Computed values

At the HSE06+D3(BJ) level, AsPS6Sr2 (R3) shows a volume of 24 Å³ per atom. At the DFT-r2SCAN level, AgCuIn2Te4 (I-4) (at 2 GPa) shows a calculated band gap of 0.6 eV. According to DFT-HSE06, Br2CsK (R-3m) has a calculated smallest direct gap of 5.399 eV and a hole mass (harmonic mean over directions) of 1.586 m_e. According to PET-OMat-S (machine-learned potential), AlAsGaN (P222_1) (-1% (010) biaxial strain) has a volume of 16 Å³ per atom. At the PET-OMAD-S (machine-learned potential) level, CaSi2 (P4_332) shows a shear modulus (Hill average) of 13.08 GPa, a Young's modulus (Hill average) of 36.77 GPa, an elastic constant C11 of 73.64 GPa, an elastic constant C12 of 60.74 GPa, an elastic constant C44 of 20.91 GPa and a Poisson's ratio (Hill average) of 0.406. At the DFT-HSE06 level, AlCl6Cs2Li (Fm-3m) (at 1 GPa) shows a volume of 25 Å³ per atom. At the DFT-PBEsol level, GePdTe (F-43m) shows a lowest optical phonon at the zone centre (negative if imaginary) of 121.5 cm⁻¹ and an electrons' mean free path at 300 K of 21.20 nm. At the MACE-MPA-0 (machine-learned potential) level, CdHfMg5O8 (Immm) shows a bulk modulus of 121 GPa. According to DFT-HSE06, Cl6Cs2IrLi (Fm-3m) has a formation energy of -1.5 eV per atom. In experiments on SiSe2 (phase not stated), the band gap is 2.4 eV. According to HSE06+D3(BJ), SiSe2 (I-42d) has a calculated band gap of 3.0 eV. According to revTPSS, AlGaPtRu (F-43m) has a volume of 14 Å³ per atom. At the DFT-PBEsol level, HgTe (F-43m) (+1.5% (110) biaxial strain, out-of-plane dimension fixed) shows an energy relative to the unstrained cell of 4.403 meV/atom and a mean in-plane stress, positive in tension of 1.327 GPa. At the PET-OMat-S (machine-learned potential) level, Ca4Pd (Pm-3m) (remark: without LO-TO splitting) shows a highest zone-center phonon of 214 cm⁻¹. According to DFT-HSE06, Pb4STe3 (C2/m) has a formation energy of -0.5 eV per atom. At the DFT-PBEsol level, As2Ga5N3 (R3m) shows a volume of 15 Å³ per atom. At the DFT-PBEsol level, cubic BaF2 (Fm-3m) (-0.8% (110) biaxial strain) shows an energy relative to the unstrained cell of 0.815 meV/atom and a mean in-plane stress, positive in tension of -0.811 GPa. According to DFT-HSE06, CN2Nb2Ti (I4/mmm) has a volume of 10 Å³ per atom. At the DFT-r2SCAN level, HfP2Y (R-3m) shows a density of states within about 0.2 eV of the Fermi level of 0.337 states/eV per atom, a mean Fermi velocity of 7.128 10⁵ m/s, a Drude plasma energy (mean over directions) of 5.261 eV, a Drude plasma energy (in the basal plane) of 5.318 eV, a Drude plasma energy (along c) of 5.144 eV and a resistivity times mean free path, ρλ (mean over directions) of 14.39 10⁻¹⁶ Ω m². According to PET-MAD-S 1.6 (machine-learned potential), K2SnSrTe4 (I-42m) has a formation energy of -1.1 eV per atom. At the PET-OMAD-S (machine-learned potential) level, PtSnZr (F-43m) (uniaxially strained by +3% along [001]) shows a lowest optical phonon at the zone centre (negative if imaginary) of 157.8 cm⁻¹. According to r2SCAN-L, Hf5Pt3 (P-4m2) has a formation energy of -0.7 eV per atom. According to vdW-DF2, Cs2K2LiNa3Te4 (Fmm2) has an energy of mixing from CsKNa2Te2 and CsKLi2Te2 in the P4mm structure of 7.566 meV/atom. According to PET-MAD-S 1.6 (machine-learned potential), Ba2WO5 (Pnma) (+3% uniaxial strain along [001], other dimensions held) has an energy relative to the unstrained cell of 6.049 meV/atom and a uniaxial stress, positive in tension of 4.028 GPa. At the DFT-PBEsol level, CdHgTe4Zn2 (P-4m2) shows a bulk modulus of 46 GPa. According to rev-vdW-DF2, MoRh2W (Pmmm) has a formation energy of -0.2 eV per atom. According to DFT-PBEsol, Ba2Sb2Se5 (P2_1/c) has a volume of 31 Å³ per atom. At the DFT-r2SCAN level, CoIrNiTa (I-4m2) shows a density of 15.26 g/cm³, a mean distance to the nearest neighbour of 2.628 Å, a lattice constant a of 3.716 Å, a lattice constant c of 7.733 Å and a mean distance from the Co site to its 12 nearest neighbours of 2.663 Å. At the rMS-RPBEl level, AlCu2InPt2Ti2 (P-4m2) shows a formation energy of -0.7 eV per atom. According to DFT-HSE06, MnO6Sr2Zr (Fm-3m) (remark: not the ground state) has a formation energy of -2.9 eV per atom. At the DFT-HSE06 level, MnAgGa (P63/mmc) shows a density of states within about 0.2 eV of the Fermi level of 0.276 states/eV per atom, a spin polarisation near the Fermi level of -16.34 % and a largest spin moment on one atom of 4.473 μB. According to DFT-PBEsol, CdNaSb (P6_3/mmc) has a volume of 27 Å³ per atom. At the DFT-r2SCAN level, IrPd2Zn (I4/mmm) shows a phonon-limited resistivity at 300 K of 40 μΩ cm.